Computed values

HSE06 hybrid DFT run on manganese chromium titanium selenide (MnCr₂TiSe₆) in R3, Sn dopant on a Cr site (site 1 of 2), site fraction 1/6 (remark: doubtful) finished: largest spin moment on one atom = 4.432 μB
HISS run on strontium ruthenium oxide (Sr₂Ru₃O₈) in C2/m, (110) surface, film thickness 10.8 Å finished: largest spin moment on one atom = 1.394 μB